Calculated properties

Within linear response in PBEsol, ThPb (Fm-3m) is found to have an electron-phonon coupling λ of 0.10.

Within linear response in PBEsol, LiGa2Ge2 (P3m1, no. 156) is found to have an electron-phonon coupling λ of 0.51.

Zr2Ge (I4/mcm) was studied in linear response in PBEsol, where its electron-phonon coupling λ equals 0.23.

Within linear response in PBEsol, K2Hg7 (P-3m1, no. 164) is found to have an electron-phonon coupling λ of 0.74.

Pd2CuH2 (I4/mmm, no. 139) was studied in linear response in r2SCAN, where its electron-phonon coupling λ equals 0.56.

Within linear response in PBEsol, Hf4Ti2C (R-3m, no. 166) is found to have an electron-phonon coupling λ of 0.35.

Hf6RuSb2 (P-62m) was studied in linear response in r2SCAN, where its electron-phonon coupling λ equals 0.73.

Within linear response in PBEsol, Zr2PdH2 (I4/mmm, no. 139) is found to have an electron-phonon coupling λ of 0.61.

PdPt7 (Fm-3m, no. 225) was studied in linear response in PBEsol, where its electron-phonon coupling λ equals 0.47.

Within linear response in PBEsol, BaPtSb (P-6m2, no. 187) is found to have an electron-phonon coupling λ of 0.83.

La2YbTh (P4/mmm, no. 123) was studied in linear response in PBEsol, where its electron-phonon coupling λ equals 0.86.

Within linear response in PBEsol, LuHfAu4 (P4/mmm, no. 123) is found to have an electron-phonon coupling λ of 0.18.

Within linear response in PBEsol, BaAg2 (P6/mmm) is found to have an electron-phonon coupling λ of 0.23.